When Cs6OTe2 [P-3m1] is calculated with PBEsol, the average electron effective mass is 0.29 mₑ.

When AgGa5S4Se4 [P-42m] is calculated with r2SCAN, the average electron effective mass is 0.21 mₑ.

We ran mBEEF on AgAlTe2 [P-4m2] and found that its average electron effective mass is 0.14 mₑ.

When PoCl [C2/m] is calculated with r2SCAN+D3(BJ), the average electron effective mass is 0.24 mₑ.

We ran r2SCAN on Ba3La3YO9 [R3] and found that its average electron effective mass is 0.59 mₑ.

We ran mBEEF on RbAlTe2 [C2/c] (remark: doubtful: it relaxed to a cell whose proportions differ from the given one's by over 8%) and found that its average electron effective mass is 0.82 mₑ.

When Li2Ca2Br5Cl [P1] is calculated with PBEsol, the average electron effective mass is 0.34 mₑ.

When Na2RaSnSe4 [I-42m] is calculated with PBEsol+SOC, the average electron effective mass is 0.21 mₑ.

When LaLuO3 [P-6m2] is calculated with PBEsol, the average electron effective mass is 0.50 mₑ.

When Sr2AuAs [R-3m] is calculated with r2SCAN, the average electron effective mass is 0.24 mₑ.

When Ag2ZnGeS4 [Pc] is calculated with PBEsol, the average electron effective mass is 0.14 mₑ.

We ran r2SCAN on CrGaNbVO8 [Cm] and found that its average electron effective mass is 1.63 mₑ.

We ran PBEsol on Ba4Zn2Sb3P [Cm] and found that its average electron effective mass is 0.49 mₑ.

We ran r2SCAN-L on PbZn3Hg2S5Se [Cm] and found that its average electron effective mass is 0.20 mₑ.

We ran PBEsol on CsLiCdTe2 [I-4m2] and found that its average electron effective mass is 0.16 mₑ.

We ran r2SCAN on Hf2N2S [P63/mmc] and found that its average electron effective mass is 0.44 mₑ.

We ran HLE17 on YScInN3 [I4mm] (remark: doubtful) and found that its average electron effective mass is 0.41 mₑ.

When Ga4Te2SeS [R3m] is calculated with N12, the average electron effective mass is 0.16 mₑ.

When ScPbIO6 [P312] is calculated with WC, the average electron effective mass is 0.57 mₑ.

When MgCd2ZnSO3 [Pm] is calculated with PBEsol, the average electron effective mass is 0.15 mₑ.

We ran HSE06 on Cu2InAlS4 [I-42m] and found that its average electron effective mass is 0.22 mₑ.

We ran LDA on Ra2YPO6 [Fm-3m] (remark: doubtful) and found that its average electron effective mass is 1.23 mₑ.

When GaNbO4 [Cmcm] is calculated with PBEsol (remark: doubtful), the average electron effective mass is 0.78 mₑ.

We ran TASK on Mg4SnSiO8 [P3m1] and found that its average electron effective mass is 0.59 mₑ.

We ran r2SCAN-L on Sn2As2STe4 [P-3m1] and found that its average electron effective mass is 0.14 mₑ.

We ran r2SCAN on Cd4PbSTe4 [R3m] and found that its average electron effective mass is 0.23 mₑ.

When Ag3AuSe2 [R-3m] is calculated with r2SCAN, the average electron effective mass is 0.41 mₑ.

When AgCuZnSiTe4 [I-4] is calculated with HISS, the average electron effective mass is 0.30 mₑ.

We ran r2SCAN on GaAlBAs3 [C2221] and found that its average electron effective mass is 0.32 mₑ.

We ran HISS on In5GaAs2Sb4 [C2] and found that its average electron effective mass is 0.04 mₑ.

We ran r2SCAN+D3(BJ) on BiSbO4 [Cm] and found that its average electron effective mass is 1.26 mₑ.

We ran LDA+U on Mg3Zn2S2SeTe2 [Cm] and found that its average electron effective mass is 0.16 mₑ.